First-principles data

With RPBE ΔSCF on r2SCAN+rVV10 geometries, we obtain for an Al atom (bonded to 9 Pt of the surface) of the adsorbed product of the step AlMe2* → AlMe* + Me* (earlier: AlMe3 monomer dissociates at its bond to Me) on bare Pt(111) (coverage 0.94 per nm²) (remark: not checked against measurements; one Me had left the Al atom beforehand, which the equation doesn't show; the program warned about the relaxation's electronic state; the product may have lower forms) a core-level Al 2p3/2 binding-energy shift (relative to Al bonded to 3 C in gaseous AlMe3, after adding the adsorbate-free surface's work function) of -0.95 eV.